DFT results

compound; space group; case; method; result
CuScAsCl; R3m; -; r2SCAN+D3(BJ)-ATM; "density of states within about 0.2 eV of the Fermi level 0.460 states/eV per atom; mean Fermi velocity 3.874 10⁵ m/s; spin polarisation near the Fermi level 42.08 %; largest spin moment on one atom 0.237 μB"
ordered Si0.5Sn0.5; P-3m1, No. 164; -; MS2; "density of states within about 0.2 eV of the Fermi level 0.222 states/eV per atom; mean Fermi velocity 4.755 10⁵ m/s"
Mn1 P1 Te3; C2/m, No. 12; -; rev-vdW-DF2; "density of states within about 0.2 eV of the Fermi level 0.440 states/eV per atom; largest spin moment on one atom 2.456 μB"
L12-ordered Fe3Pd; -; under an applied pressure of 3 GPa; DFT (PBE); "density of states within about 0.2 eV of the Fermi level 1.073 states/eV per atom; mean Fermi velocity 2.874 10⁵ m/s; spin polarisation near the Fermi level -75.73 %; largest spin moment on one atom 2.757 μB"